compound; system; theory; remark; quadrupole coupling C_Q of ⁶⁷Zn [MHz]
non-crystalline InGaZnO4; "Zn atom (bonded to 4 O; 3.41 Å from the defect) at interstitial H (charge -1; as a hydroxyl; nearest metals Zn at 2.4 Å, Ga at 2.7 Å, In at 2.8 Å, In at 2.9 Å and Zn at 3.3 Å)"; HSE06 on r2SCAN geometries; "such values missed their lab check; a learned potential made the glass; metals trap two of the electrons, and in HSE06 such forms are almost never as stable as charge +1; includes a lasting rearrangement of the glass"; -16.0